r²SCAN gives orthorhombic SrRh intermetallic [Pnma, orthorhombic] a maximum spin moment within an atomic sphere of 0.28 Bohr magnetons and a relative energy of the lowest-lying non-altermagnetic spin structure (lowest altermagnet taken as zero) of -2.6 meV per magnetic atom.